Simulation summary

| crystal | system | functional | remark | result |
|---|---|---|---|---|
| hydroxylated β-Ga2O3(010), with 5.8 terminal OH and 5.8 bridging OH per nm² | reaction OH* + tBuOH → OtBu* + H2O (surface group's replacement), 1.37 nm² cell | r²SCAN+rVV10 | not checked against measurements; the barrier may be largely the molecule's release from another site | energy barrier measured from the adsorbed state 0.90 eV; transition state energy with respect to the isolated reactants -0.21 eV; E_b,rev referenced to the adsorbed products 0.75 eV; ΔE‡_overall, largest rise from any state to a subsequent one, desorption step included 1.01 eV |
| chlorinated (-111) facet of m-HfO2 carrying 9.2 Cl per square nanometre | ligand transfer Cl* + CF3COOH → CF3COO* + HCl, which hands CF3COO to a top Hf atom (originally bonded to 4 O and 3 Cl), 1.31 nm² cell | r²SCAN+rVV10 | this method missed its lab check on barriers; a lower path may exist; includes the strain of a crowded layer | energy barrier from the adsorbed state 1.40 eV; TS energy relative to separated reactants 0.87 eV; max_(i<j) (E_j − E_i) along the reaction path, including desorption 1.40 eV |
| H/Ge(001)-(2×1) | reaction Si2H6(g) + H* → Si2H5* + H2(g) (exchange with a surface group; the molecule's Si atom gives one of its own H atoms to the leaving group, and takes the surface's) at a surface Sn atom next to Ge, 2.56 nm² cell | r²SCAN+rVV10 | not checked against measurements | energy barrier measured from the adsorbed state 2.17 eV; transition state energy with respect to the isolated reactants 1.82 eV; E_b,rev referenced to the adsorbed products 2.42 eV; ΔE‡_overall, largest rise from any state to a subsequent one, desorption step included 2.17 eV |
| a-SiO2 slab with a surface OH concentration of 4.1 per nm² | reaction O-H* + O-GeMe3* → (O)2GeMe2* + CH4 (later ligand exchange; following O-H* + GeMe4 → O-GeMe3* + CH4; the grafted Ge is bonded to one O of the surface), 1.45 nm² cell | RPBE//r²SCAN+rVV10 | r2SCAN+rVV10 missed its lab check on barriers; one patch of a glass that a learned potential made | energy barrier 2.09 eV; reverse activation barrier E_a,r with respect to the adsorbed products 2.42 eV |
| α-Al2O3(0001) hydroxylated to 15.3 bridging OH/nm² | reaction O-H* + B(NMe2)3 → O-B(NMe2)2* + HNMe2 (first ligand exchange), 1.37 nm² cell | RPBE//r²SCAN+rVV10 | r2SCAN+rVV10 missed its lab check on barriers | reaction barrier with respect to the adsorbed initial state 2.54 eV; E_TS relative to the separated reactants 3.19 eV; reverse activation barrier E_a,r with respect to the adsorbed products 1.57 eV; effective activation barrier E_eff (maximum height of any state above any preceding state, desorption included) 3.19 eV |
| fluorine-passivated Si(100)-2×1 surface with one fluorine atom on each dimer atom | etch step (*Si)2(*SiF)SiF + CF3(g) → (*Si)(*SiF)SiF(CF3) + *Si• (CF3• breaking the Si-Si back bond), 1.18 nm² cell | r²SCAN+rVV10 | this method missed its lab check on barriers; a lower path may exist; for an etchant aimed at that atom, though a free one may go elsewhere; semilocal DFT tends to lower or remove radicals' barriers | activation energy E_a with respect to the adsorbed reactant state 0.49 eV; barrier height relative to the separated reactants 0.19 eV; back-reaction barrier 0.84 eV; largest energy rise from any state to a later one on the reaction profile (overall barrier) 0.49 eV |
| clean GaAs(110) surface | reaction Ga(CH3)3(g) → Ga(CH3)2* + CH3* (dissociative adsorption; Ga(CH3)2 goes to the As atom and CH3 to the Ga atom) at two top atoms that face each other across a trough (bare Ga and bare As), 1.35 nm² cell | r²SCAN+rVV10 | this method missed its lab check on barriers; a lower path may exist; no saddle was found | forward barrier from the beginning of the reaction path 0.00 eV |
| β-ZrF4 (-111) surface | ligand transfer F* + SnCl4 → Cl* + SnFCl3, which hands Cl to a top Zr atom (originally bonded to 6 F), 1.80 nm² cell | rev-vdW-DF2//r²SCAN+rVV10 | r2SCAN+rVV10 missed its lab check on barriers; a lower path may exist; the saddle may be that of another motion | energy barrier from the adsorbed state 0.73 eV; TS energy relative to separated reactants 0.31 eV; reverse barrier height referenced to the adsorbed products 0.18 eV; max_(i<j) (E_j − E_i) along the reaction path, including desorption 1.04 eV |
| adsorbate-free zinc-blende ZnS(110) surface | etch step CH3Cl(g) → CH3 (on 1 S) + Cl (on 1 Zn) (CH3Cl breaking its C-Cl bond), 1.22 nm² cell | r²SCAN+rVV10 | not checked against measurements | energy barrier from the adsorbed state 0.97 eV; TS energy relative to separated reactants 0.38 eV; transition-state energy relative to the final state, E_TS − E_FS 0.98 eV; effective activation energy E_a,eff (largest uphill climb from any state to a later one) 0.97 eV |
| Si0.5Ge0.5(100)(2×1) with one H per dimer atom | etch step H(g) → H (on its neighbour Si), with the surface's Ge-Si parted (the first reaction of H• near the Ge-Si dimer bond of (*Si)2(*SiH)GeH), near the site: one Si atom starts bonded to H at 1.49, Ge at 2.38, Ge at 2.39, Ge at 2.44 Å, 1.22 nm² cell | r²SCAN+rVV10 | this method missed its lab check on barriers; another bond may react more easily; no saddle was found; one random arrangement of the alloy; semilocal DFT tends to lower or remove radicals' barriers | barrier height measured from the initial state of the reaction path 0.00 eV |
| fivefold site on the (100) surface of ScF3 | ligand transfer F* + SiCl4 → Cl* + SiFCl3, which hands Cl to a top Sc atom (originally bonded to 5 F), 1.62 nm² cell | rev-vdW-DF2//r²SCAN+rVV10 | r2SCAN+rVV10 missed its lab check on barriers | energy barrier from the adsorbed state 0.35 eV; TS energy relative to separated reactants -0.17 eV; reverse barrier height referenced to the adsorbed products 0.40 eV |
| amorphous Si3N4 with 4.3 NH2 and 4.3 NH per nm² | etch step (*N)2(*NH)SiF + HF(g) + HF(g) → (*N)(*NH)SiF2 + *NH + HF(g) (HF breaking the Si-N back bond (to *N), with a second HF as the proton's relay), at the Si that starts bonded to F at 1.61, N at 1.70, N at 1.78 and N at 1.82 Å, whose 1.78 Å bond breaks, 1.16 nm² cell | RPBE//r²SCAN+rVV10 | r2SCAN+rVV10 missed its lab check on barriers; a higher saddle may lie on the way; a proton is already shared or passed in the adsorbed state; its edge-sharing tetrahedra may be unusually reactive; one patch of a glass that a learned potential made; one site of one small amorphous model; the surface is metastable, as it has a lower form | activation energy E_a with respect to the adsorbed reactant state 1.65 eV |